First-principles data

Formula, Symmetry, System, Method, Remark, Result
Ca₃Cu₂Mn₂As₄, P3̄m1, "Zn_As (3-fold site), site fraction 1/12", MACE-MPA-0 (machine-learned potential), -, ΔE_sub 2.31 eV
AgSnSb, F4̄3m, "(110) slab, 7.1 Å thick layer", HISS, doubtful: it includes the strain energy of another functional's geometry, surface energy 0.43 J m-2
GaAl₂As₃, P3m1, "(112̄0) slab, 8.0 Å thick layer", PBEsol, -, surface energy 0.76 J m-2
SrCa₈Pd₆, R3̄, "V_Pd⁰, 30-atom supercell", HSEsol, -, "near-Fermi-level density of states (DOS, window half-width ≈ 0.4 eV) 0.404 states/eV per atom"